{"compound": "Cd2Mg3S2Te3", "space_group": "R3m", "system": "+2% biaxial strain in the (0001) plane, other dimensions held", "method": "r²SCAN", "lowest Γ-point phonon frequency excluding acoustic modes (imaginary reported as negative) [cm-1]": 25.91}
{"compound": "PdRb2SSe", "space_group": "Imm2, no. 44", "method": "PET-OMat-S (machine-learned potential)", "lowest Γ-point phonon frequency excluding acoustic modes (imaginary reported as negative) [cm-1]": 51.41}
{"compound": "NbRuTa2", "space_group": "P4/mmm, no. 123", "method": "r²SCAN", "lowest Γ-point phonon frequency excluding acoustic modes (imaginary reported as negative) [cm-1]": 121.0}
{"compound": "AlO4V", "space_group": "F-43m, no. 216", "method": "LDA", "lowest Γ-point phonon frequency excluding acoustic modes (imaginary reported as negative) [cm-1]": 25.45}